Computed values

compound, space group, theory, magnetization M [μB per atom]
CaZn(CO3)2, P-4, PBE0, 0.00